Computed values

## In3Ga3As5Sb in P3m1, neutral As vacancy (site 2 of 5), 48-atom cell
r²SCAN+D4 results
calculated gap between filled and empty levels: 0.000 eV

## CdCl2-type cadmium(II) bromide in No. 166, neutral interstitial Br (Br(i)), 36-atom supercell
HSE06 results
calculated gap between filled and empty levels: 1.587 eV
net spin moment of the cell: 1 μB
largest spin moment on one atom: 0.412 μB

## Al3AsSb2 in No. 156, substitutional Ge impurity at the Sb site (GeSb) (site 2 of 2), dopant: Ge, 25%
LDA results
calculated gap between filled and empty levels: 0.000 eV

## MgZn4O5 in No. 160, substitutional Ga impurity at the Zn site (GaZn) (site 4 of 4), 1/12 substitution
rSCAN results
calculated gap between filled and empty levels: 0.000 eV